| formula | symmetry | case | experiment | theory | result |
|---|---|---|---|---|---|
| tetragonal VMo3 | P4/mmm | (101) slab | - | r2SCAN | surface formation energy 3.3 J/m² |
| AlB3O6 | P63mc | - | - | r2SCAN | total magnetic moment per atom 0.0 μB per atom |
| double perovskite tricalcium tungstate | - | - | - | r2SCAN | crystallographic density Dx 5.18 g/cc; decomposition energy ΔEd (compound minus competing phases) 8 meV/atom; E_coh 6.19 eV per atom |
| Mn3CoSb2 | R3m | - | - | r2SCAN | total magnetic moment per atom 1.0 μB per atom |
| tetragonal EuBiO3 | P4/nmm | - | - | r2SCAN+rVV10 | atomic volume 16 Å³ per atom |
| triclinic V3Re5B4 | P1 | - | - | r2SCAN | atomic volume 11 Å³ per atom |
| tetragonal vanadium dihydride (VH2) | I4/mmm | - | - | r2SCAN | total magnetic moment per atom 0.0 μB per atom |
| orthorhombic TlMgPS4 | I222 | - | - | HSE06 | theoretical band gap 3.7 eV |
| tetragonal BaMnO2 | I-42d | - | - | r2SCAN+U | largest atom-resolved magnetic moment 3.98 Bohr magnetons; saturation magnetisation μ_0M_s 0.00 T; energy advantage of parallel spin alignment over the best alternative arrangement -60.2 meV per magnetic atom |
| rhombohedral Ag2Pb3Se4 | R-3m | - | - | HSE06 | theoretical band gap 0.7 eV |
| cubic barium hafnium sulfide | - | - | - | HSE06 | theoretical band gap 1.4 eV |
| rhombohedral ScTiO3 | R3c | - | - | r2SCAN | heat of formation -3.5 eV per atom |
| hexagonal Ho6Ir2Au | P-6 | - | - | r2SCAN | atomic volume 24 Å³ per atom |
| LiNiO2 | C2/m | - | - | r2SCAN+U | atomic volume 8 Å³ per atom |
| WCo3B2 | P6/mmm | - | - | r2SCAN | modulus of elasticity in shear 186 GPa; Young's modulus E 469 GPa |
| Ag2MnTeO6 | P21/c | - | - | PBE | theoretical Eg^dir 0.17 eV |
| LaNiSn3 | Pm-3m | - | - | r2SCAN | total magnetic moment per atom 0.0 μB per atom |
| hexagonal LuTiTaB6 | P6mm | treated as non-magnetic | - | r2SCAN | modulus of elasticity in shear 239 GPa; Young's modulus E 543 GPa |
| rhombohedral BeSiO3 | R-3m | - | - | r2SCAN | heat of formation -3.0 eV per atom |
| zircon-type thorium orthosilicate | - | - | density = 6.7 g/cm³ (tetragonal, 298 K) | r2SCAN | crystallographic density Dx 6.65 g/cc; decomposition energy ΔEd (compound minus competing phases) -19 meV/atom; E_coh 7.29 eV per atom |
| PbWO4 | I41/amd | - | - | r2SCAN+rVV10 | total magnetic moment per atom 0.0 μB per atom |
| orthorhombic Sr2CdSb2 | Cmc21 | - | - | HSE06 | total magnetic moment per atom 0.0 μB per atom |
| YRhTe | P63mc | - | - | r2SCAN+rVV10 | heat of formation -1.1 eV per atom |
| K2CuFeCl6 | P21 | - | - | r2SCAN+rVV10 | atomic volume 23 Å³ per atom |